Simulation summary

| compound | symmetry | method | average electron effective mass [m_0] |
|---|---|---|---|
| hexagonal As1 Ba2 Li2 P1 | P-6m2 | r²SCAN+rVV10 | 0.44 |